Within GGA-PBE, DyAu2In [Fm-3m] (remark: 4f moments left out) is found to have a net spin moment of 0.00 μB per atom.
Within r²SCAN+rVV10, hexagonal molybdenum tribromide [P-62m] is found to have a net spin moment of 0.00 μB per atom.
Cr2VO5 [C2/c] was studied in r²SCAN, where its net spin moment equals 0.00 μB per atom.
cubic Na3LiRe4O16 [P-43m] was studied in HSE, where its net spin moment equals 0.00 μB per atom.
tetragonal ThPaBi [I4/mmm] was studied in r²SCAN+rVV10 (remark: the magnetic order is undecided), where its net spin moment equals 0.23 μB per atom.
Within r²SCAN, tetragonal KNiAs [P4/nmm] is found to have a net spin moment of 0.00 μB per atom.
LuGeSe3 [R-3] was studied in r²SCAN+rVV10, where its net spin moment equals 0.00 μB per atom.
Within GGA-PBE, rhombohedral Li2CdRe2N6 [R3] is found to have a net spin moment of 0.00 μB per atom.